Calculated properties

PbHgNpCl6 (P-31c) by r2SCAN+rVV10 => magnetic moment 0.33 μB per atom